PBEsol predicts that SrCaRuH6 (strontium calcium ruthenium hydride) (No. 216) has a mean electronic relative permittivity of 4.659, a long-wavelength refractive index (mean over directions) of 2.159 and a birefringence (extraordinary less ordinary index) of 0.000.
PBEsol gives CaZnCdTeO6 (No. 146) a mean electronic relative permittivity of 4.333 and a long-wavelength refractive index (mean over directions) of 2.082.
PBEsol predicts that LiAgSb2O4 (No. 6) has a mean electronic relative permittivity of 5.551 and a long-wavelength refractive index (mean over directions) of 2.356.
PBEsol gives Li9SbAs2 (No. 71) (remark: doubtful) a mean electronic relative permittivity of 9.134 and a long-wavelength refractive index (mean over directions) of 3.022.
HLE16 predicts that ordered GeS0.25Se0.75 (No. 36) has a mean electronic relative permittivity of 11.57 and a long-wavelength refractive index (mean over directions) of 3.402.
PBEsol gives KHfO3 (C2/m) a mean electronic relative permittivity of 3.796 and a long-wavelength refractive index (mean over directions) of 1.948.
PBEsol gives Li2AgPSe4 (No. 121) a mean electronic relative permittivity of 7.200, an onset of strong absorption (10 per μm) of 1.828 eV, a reflectance at 589 nm of 31.71 %, a refractive index at 589 nm of 3.122, an extinction coefficient at 589 nm of 1.138 and a refractive index at 193 nm of 2.608.
PBEsol predicts that Ag2TlAsS4 (No. 23) (remark: doubtful) has a mean electronic relative permittivity of 8.903 and a long-wavelength refractive index (mean over directions) of 2.984.
N12 gives BeHg3S4 (beryllium mercury sulfide) (No. 121) (remark: doubtful) a mean electronic relative permittivity of 8.288 and a long-wavelength refractive index (mean over directions) of 2.879.
PBEsol gives Cs4Pd2TeSe3 (Pm) a mean electronic relative permittivity of 6.977 and a long-wavelength refractive index (mean over directions) of 2.641.
GAM predicts that Sr2CN2F2 (P-3m1) has a mean electronic relative permittivity of 2.596, a long-wavelength refractive index (mean over directions) of 1.611 and a birefringence (extraordinary less ordinary index) of 0.188.
PBEsol gives monoclinic KO3Cl a mean electronic relative permittivity of 2.314 and a long-wavelength refractive index (mean over directions) of 1.521. Experiment gives it a refractive index of 1.409 (monoclinic, at 589 nm, lower of two listed indices).
PBEsol predicts that SrMgZnF6 (strontium magnesium zinc fluoride) (No. 149) has a mean electronic relative permittivity of 2.161, a long-wavelength refractive index (mean over directions) of 1.470 and a birefringence (extraordinary less ordinary index) of -0.010.
PBEsol gives Rb2KNb3O9 (P3m1) a mean electronic relative permittivity of 5.412, a long-wavelength refractive index (mean over directions) of 2.326 and a birefringence (extraordinary less ordinary index) of -0.114.
HLE16 gives ordered AlAs0.5Sb0.5 (No. 26) a mean electronic relative permittivity of 8.769 and a long-wavelength refractive index (mean over directions) of 2.961.
GAM predicts that Zr4Rh4Sb3As (P-43m) (remark: doubtful) has a mean electronic relative permittivity of 17.41 and a long-wavelength refractive index (mean over directions) of 4.173.
PBEsol gives MgCdZnHgS4 (No. 82) (remark: doubtful) a mean electronic relative permittivity of 6.324 and a long-wavelength refractive index (mean over directions) of 2.515.
SOGGA predicts that CsClF (No. 139) has a mean electronic relative permittivity of 2.646, a long-wavelength refractive index (mean over directions) of 1.627 and a birefringence (extraordinary less ordinary index) of 0.378.
PBEsol gives BaAgCuSeS (No. 12) (remark: doubtful) a mean electronic relative permittivity of 8.636 and a long-wavelength refractive index (mean over directions) of 2.939.
GAM gives MgZnGeO4 (No. 74) a mean electronic relative permittivity of 3.674 and a long-wavelength refractive index (mean over directions) of 1.917.
LDA predicts that Rb2Li2ThO4 (rubidium lithium thorium oxide) (No. 12) has a mean electronic relative permittivity of 3.474 and a long-wavelength refractive index (mean over directions) of 1.864.
PBEsol predicts that Cs2YbBr3Cl (No. 71) has a mean electronic relative permittivity of 2.901 and a long-wavelength refractive index (mean over directions) of 1.703.
PBEsol gives Y6MoO12 (yttrium molybdenum oxide) (No. 148) a mean electronic relative permittivity of 4.917 and a long-wavelength refractive index (mean over directions) of 2.217.
PBEsol gives K3ZnH5 (I4/mcm) a mean electronic relative permittivity of 3.123, a long-wavelength refractive index (mean over directions) of 1.767 and a birefringence (extraordinary less ordinary index) of 0.019.
PBEsol predicts that RbSeS2 (No. 1) has a mean electronic relative permittivity of 7.327 and a long-wavelength refractive index (mean over directions) of 2.707.
PBEsol predicts that Ca3HfTi2Ir3Ga3 (No. 44) (remark: doubtful) has a mean electronic relative permittivity of 24.76 and a long-wavelength refractive index (mean over directions) of 4.976.
PBEsol gives K2PtI3Br (No. 38) (remark: doubtful) a mean electronic relative permittivity of 3.572 and a long-wavelength refractive index (mean over directions) of 1.890.
r2SCAN predicts that Cs2U2O6BrCl (No. 6) has a mean electronic relative permittivity of 3.369 and a long-wavelength refractive index (mean over directions) of 1.836.
PBEsol gives Ba3SrNb2O9 (barium strontium niobium oxide) (No. 164) a mean electronic relative permittivity of 4.579, a long-wavelength refractive index (mean over directions) of 2.140 and a birefringence (extraordinary less ordinary index) of -0.109.
PBEsol gives Mg2SnSiN4 (No. 121) a mean electronic relative permittivity of 5.438 and a long-wavelength refractive index (mean over directions) of 2.332.
r2SCAN gives Rb2SnBr5Cl (No. 107) a mean electronic relative permittivity of 3.124 and a long-wavelength refractive index (mean over directions) of 1.768.
PBEsol gives SrZnO2 (Cmcm) a mean electronic relative permittivity of 4.301 and a long-wavelength refractive index (mean over directions) of 2.074.